DFT results

Within DFT-r2SCAN, Cs2Ge11 [Ama2] (spin-unpolarized) is found to have a mass density of 5.49 g cm⁻³ and a cohesive energy of the solid of 3.49 eV/atom.

Within r2SCAN+U, Li4MoO5 [Cc] is found to have a mass density of 3.86 g cm⁻³ and an E_hull (compound itself excluded from the hull) of 25 meV per atom.

Within r2SCAN+rVV10, SnHgSe3 [C222] is found to have a mass density of 6.16 g cm⁻³, an E_hull (compound itself excluded from the hull) of 50 meV per atom and a cohesive energy of the solid of 2.78 eV/atom.

filled Re3B-type V3PN was studied in DFT-PBEsol, where its mass density equals 6.09 g cm⁻³, its E_hull (compound itself excluded from the hull) equals 3 meV per atom and its density of states at the Fermi level equals 0.74 per eV per atom.

Hg9Y2Ge4F24 [P-3] was studied in r2SCAN+D4, where its mass density equals 7.05 g cm⁻³, its E_hull (compound itself excluded from the hull) equals 35 meV per atom and its density of states at the Fermi level equals 0.05 per eV per atom.

Within DFT-r2SCAN, Zn2HgK2SiTe6 [C2/c] is found to have a mass density of 4.83 g cm⁻³, an E_hull (compound itself excluded from the hull) of 17 meV per atom and a cohesive energy of the solid of 2.56 eV/atom.

MoTiN2 [P63/mmc] was studied in DFT-r2SCAN, where its mass density equals 7.27 g cm⁻³, its cohesive energy of the solid equals 6.09 eV/atom and its density of states at the Fermi level equals 0.434 per eV per atom.

Within r2SCAN+rVV10, As2S [Cmcm] is found to have a mass density of 3.95 g cm⁻³ and a cohesive energy of the solid of 3.10 eV/atom.

Within DFT-r2SCAN, Sn2Zn2CdRb2Sb6 [I-42m] is found to have a mass density of 5.65 g cm⁻³, an E_hull (compound itself excluded from the hull) of 20 meV per atom and a cohesive energy of the solid of 2.35 eV/atom.

Within DFT-r2SCAN, Sr2C12HF [P-6m2] is found to have a mass density of 3.28 g cm⁻³, an E_hull (compound itself excluded from the hull) of 11 meV per atom, a cohesive energy of the solid of 6.62 eV/atom and a density of states at the Fermi level of 0.18 per eV per atom.

Within DFT-r2SCAN, Mn2Ta [P63/mmc] is found to have a mass density of 11.30 g cm⁻³, an E_hull (compound itself excluded from the hull) of -8 meV per atom, a cohesive energy of the solid of 4.90 eV/atom and a density of states at the Fermi level of 0.78 per eV per atom.

When CdTl2SiTe4 (I-42m) is measured, the density is 7.075 g/cm³ (tetragonal, X-ray density). Within DFT-r2SCAN, CdTl2SiTe4 [I-42m] is found to have a mass density of 6.72 g cm⁻³, an E_hull (compound itself excluded from the hull) of -7 meV per atom and a cohesive energy of the solid of 2.74 eV/atom.